Computed values

hexagonal CaCdAsH (P6<sub>3</sub>mc), [11-20] axis strained uniaxially by +1% / GAM / volume: 22 Å³/atom
Mg2Zn3S4Te (R3m) / SevenNet-0 (machine-learned potential) / shear modulus (Hill average): 9.13 GPa / Young's modulus (Hill average): 25.98 GPa / elastic constant C11: 83.47 GPa / elastic constant C12: 46.55 GPa / elastic constant C13: 35.89 GPa / elastic constant C33: 101.8 GPa
triclinic K<sub>2</sub>I<sub>3</sub>Cl (P-1) / PET-OMAD-S (machine-learned potential) (remark: doubtful: the cell and its end members may not have kept one structure) / energy of mixing from KCl2 and KI2 in the C2/m structure: 16.12 meV/atom
tetragonal NbWGe<sub>2</sub>Si<sub>2</sub> (P4mm) / HSE06 / density of states within about 0.2 eV of the Fermi level: 0.197 states/eV per atom
rhombohedral La<sub>2</sub>OCl (R-3m) / HSE06 / energy of formation: -2.2 eV/atom
tetragonal La<sub>2</sub>AgAl<sub>7</sub> (P4mm) / LDA / energy of formation: -0.4 eV/atom
orthorhombic TiSiO<sub>4</sub> (Cmmm) / r²SCAN / mean electron mass: 0.92 m_e
corundum-type V<sub>2</sub>O<sub>3</sub> (R-3c), biaxial ε<sub>∥</sub> = -1.2%, (10-10) plane / LDA / net moment: 0.5 μB/atom